amorphous HfO₂ with 6.7 F atoms/nm², C atom (bonded to O and 2 C; one of 2 alike) of intact adsorbed acetylacetone (enol), at a coverage of 0.84/nm²; r2SCAN on r2SCAN+rVV10 geometries (remark: one small patch, and a learned potential made the glass; the surface is metastable, as it has a lower form); Bader charge of C (ground state) 0.48 e
bare W(110), C atom (in C2H4; bonded to 2 H and C, and to 2 W of the surface) of the adsorbed product of the step Et* → CH2=CH2* + H* (earlier: Et is adsorbed alone), coverage 0.88 per nm²; r2SCAN on r2SCAN+rVV10 geometries (remark: the product may have lower forms); Bader charge of C (ground state) -0.42 e; Bader charge of C (with the core hole, counting its charge) -1.20 e; adsorbate's gain of Bader electrons with the core hole (which overstates the charge transfer) 0.72